Calculated properties

crystal & space group & functional & remark & magnetization M [Bohr magnetons per atom] \\
\hline
Rh2Pt3Ga & P63/mcm & DFT (PBEsol) & - & 0.0 \\
Li$_2$SrO$_2$ & Pnma, #62 & DFT (r2SCAN) & - & 0.0 \\
Ba2Ir & Fm-3m & DFT (PBE) & - & 0.0 \\
RaAl4 & I4/mmm & DFT (r2SCAN) & - & 0.0 \\
Ga2HfZrSe2 & P4mm & r²SCAN+rVV10 & - & 0.0 \\
SmIrSi$_3$ & I4mm, #107 & DFT (r2SCAN) & 4f moments left out & 0.0 \\
AgInTe$_2$ & I-42d, #122 & r²SCANh & - & 0.0 \\
CoRhO$_2$(OH)$_2$ & Cm, #8 & r²SCAN+rVV10 & - & 0.0 \\
Ni$_2$GaSb$_2$ & P-3m1, #164 & DFT (r2SCAN) & - & 0.0 \\
Ir$_4$Cu$_2$B$_3$ & Immm, #71 & DFT (r2SCAN) & - & 0.0 \\
LaSm$_3$Bi$_8$O$_{18}$ & Cm, #8 & DFT (r2SCAN) & 4f moments left out & 0.0 \\
Ca$_4$AsCl$_5$ & C2/m, #12 & r²SCAN+rVV10 & - & 0.0 \\
AgSb$_2$Te$_4$ & R3m, #160 & r²SCAN+rVV10 & - & 0.0 \\
ZrGeO4 & I41/a & r²SCAN+rVV10 & - & 0.0 \\
ZnThTeO6 & P312 & r²SCAN+rVV10 & - & 0.0 \\
BaCN$_2$ & Pnnm, #58 & DFT (r2SCAN) & - & 0.0 \\